First-principles data

| Crystal | Symmetry | Method | Result |
|---|---|---|---|
| orthorhombic Mo$_{5}$Si | Cmmm, #65 | WC | density of electronic states g(E) within roughly 0.4 eV on either side of the Fermi level 0.798 states/eV per atom |
| tetragonal Sc$_{3}$Ru$_{2}$Tl | P4/mmm, #123 | DFT (LDA) | density of electronic states g(E) within roughly 0.4 eV on either side of the Fermi level 0.450 states/eV per atom |
| orthorhombic Pt$_{2}$PdAl | Fmmm, #69 | DFT-PBEsol | density of electronic states g(E) within roughly 0.4 eV on either side of the Fermi level 0.556 states/eV per atom; Voigt–Reuss–Hill shear modulus 71.46 GPa; Hill Young's modulus E$_{H}$ 194.0 GPa; Poisson's ratio from the Hill-averaged bulk and shear moduli 0.357; polycrystalline longitudinal sound velocity 4.627 km/s; speed of sound (shear waves, polycrystal) 2.179 km/s |
| monoclinic LaY$_{5}$Cl$_{6}$ | Cm, #8 | DFT (LDA) | density of electronic states g(E) within roughly 0.4 eV on either side of the Fermi level 1.033 states/eV per atom |
| trigonal HgB$_{2}$Si$_{8}$N$_{8}$ | P$\bar{3}$m1, #164 | r2SCAN+D3(BJ)-ATM | density of electronic states g(E) within roughly 0.4 eV on either side of the Fermi level 0.427 states/eV per atom |
| BaAuAs | P-6m2 | optB88-vdW | density of electronic states g(E) within roughly 0.4 eV on either side of the Fermi level 0.130 states/eV per atom |
| FeB-type hafnium monosilicide | Pnma, #62 | DFT-PBEsol | density of electronic states g(E) within roughly 0.4 eV on either side of the Fermi level 0.271 states/eV per atom; frequency of the highest optical mode at Γ in the computed cell 411.2 cm⁻¹ |
| monoclinic KNaN$_{2}$Cl | C2/m, #12 | DFT (LDA) | density of electronic states g(E) within roughly 0.4 eV on either side of the Fermi level 0.457 states/eV per atom |